DFT results

Calculations on a surface N atom (bonded to 2 H and Si, and to Hf of the adsorbate; 0.1 Å above the adsorbate-free surface's top heavy atom) beside the adsorbed product of the step N-Hf(NEtMe)3* + NH3 → N-Hf(NH2)(NEtMe)2* + HNEtMe (earlier: Hf(NEtMe)4 binds at N-H and loses NEtMe as HNEtMe) on NH2/NH-terminated β-Si3N4(0001) with 6.0 NH2 nm⁻² and 6.0 NH nm⁻² (coverage 0.67 × 10¹⁴ cm⁻²) with r2SCAN ΔSCF on r2SCAN+rVV10 geometries (remark: its lab check passed, but had no case like this; the product may have lower forms) yield a core-level N 1s binding energy (from the vacuum level of the adsorbate-free surface, calibrated to one measured line) of 402.62 eV, a core-level N 1s binding-energy shift (relative to the substrate's own line) of 2.20 eV, an initial-state part of the N 1s shift (relative to the substrate's own line) of 1.46 eV and a final-state (screening) part of the N 1s shift (relative to the substrate's own line) of 0.74 eV.